{"compound": "tungsten (110) with 0.5 monolayer of adsorbed oxygen in threefold hollow sites, forming a (2×1) superstructure", "system": "recoil ejection of W from the surface, outward normal kick of 11.22 eV, W site with 10 W-W and 1 W-O bonds to the surface, 1.20 Å down from the uppermost atom, 1.13 nm² surface cell at 0 K, one trajectory", "method": "r2SCAN molecular dynamics", "W kinetic energy perpendicular to the surface at 16.01 fs [eV]": 9.63, "W kinetic energy perpendicular to the surface at 33.68 fs [eV]": 7.60, "W kinetic energy perpendicular to the surface at 51.68 fs [eV]": 6.13, "W kinetic energy perpendicular to the surface at 72.68 fs [eV]": 4.64, "W kinetic energy perpendicular to the surface at 96.68 fs [eV]": 3.63, "W kinetic energy perpendicular to the surface at 123.68 fs [eV]": 2.36}